When gaseous Co(SiH3) (name: (silyl)cobalt) is calculated with PBE0-D3(BJ)//ωB97X-D3(BJ) (remark: not checked against measurements; the double hybrid and the other functionals disagree), the EA_v is 0.77 eV.
We ran r²SCAN-D4//ωB97X-D3(BJ) on gaseous ZnI (name: zinc monoiodide) (remark: not checked against measurements; probably a little low, as the bonds to iodine come out too short) and found that its EA_v is 1.89 eV and its vertical photodetachment energy of the anion is 2.56 eV.
When gaseous CoFCl (name: chlorofluorocobalt) is calculated with B2GP-PLYP-D3(BJ)//ωB97X-D3(BJ) (remark: not checked against measurements; spin-contaminated), the EA_v is 2.10 eV, the adiabatic EA is 2.12 eV and the vertical photodetachment energy of the anion is 2.20 eV.
We ran r²SCAN-D4//ωB97X-D3(BJ) on gaseous ZrI4 (name: zirconium tetraiodide) (remark: not checked against measurements; probably a little low, as the bonds to iodine come out too short) and found that its EA_v is 1.55 eV and its vertical photodetachment energy of the anion is 2.01 eV.
We ran r²SCAN-D4//ωB97X-D3(BJ) on gaseous [InI3]2 (name: indium triiodide dimer) (remark: not checked against measurements; probably a little low, as the bonds to iodine come out too short) and found that its EA_v is 1.78 eV and its vertical photodetachment energy of the anion is 3.62 eV.
When gaseous SnF3I (name: trifluoroiodotin) is calculated with B2GP-PLYP-D3(BJ)//ωB97X-D3(BJ) (remark: not checked against measurements; probably a little low, as the bonds to iodine come out too short), the EA_v is 1.49 eV and the vertical photodetachment energy of the anion is 3.66 eV.
We ran B2GP-PLYP-D3(BJ)//ωB97X-D3(BJ) on gaseous CrO2H2 (name: dihydridodioxochromium) (remark: not checked against measurements; the double hybrid and the other functionals disagree) and found that its EA_v is 1.67 eV.
We ran PBE0-D3(BJ)//ωB97X-D3(BJ) on gaseous SeI (name: selenium monoiodide) (remark: not checked against measurements; probably a little low, as the bonds to iodine come out too short) and found that its EA_v is 2.28 eV and its vertical photodetachment energy of the anion is 2.40 eV.